First-principles data

Cu2ZnSnSe2S2 (Fmm2, no. 42)
functional: r2SCAN meta-GGA
F_vib(50 K): 31 meV/atom
F_vib(100 K): 26 meV/atom
F_vib(200 K): 5 meV/atom
F_vib(298 K): -26 meV/atom
F_vib(600 K): -165 meV/atom
F_vib(1000 K): -408 meV/atom